First-principles data

When Sc at the Hf position paired with an O vacancy in monoclinic HfO2 in P2_1/c (charge 0, spin 1/2, on the O site with 3 Hf at a mean 2.08 Å, about C1 symmetry, nucleus: Sc with 6 O at 2.05 to 2.23 Å, part of the defect, 4.1 Å from the atom with the most spin) is calculated with DFT-HSE06 (remark: transition-metal guests' couplings missed their lab check), the ⁴⁵Sc principal hyperfine coupling constant (smallest in magnitude) is 39.7 MHz, the middle-magnitude principal ⁴⁵Sc HFCC is 45.1 MHz, the largest-magnitude principal value of the ⁴⁵Sc hyperfine tensor is 68.8 MHz and the ⁴⁵Sc hyperfine A_iso (core-polarization term) is -9.63 MHz.